{"compound": "Pd2Al3", "space_group": "P-3m1, No. 164", "system": "N at a vacancy of Pd near Pd on Al's site, replacing one 1a Al atom", "method": "r²SCAN", "remark": "not checked against measurements; probably only metastable against splitting into two defects", "formation energy relative to that of interstitial N next to a vacancy of Al, vacancy on the 1a Al site [eV]": -0.30}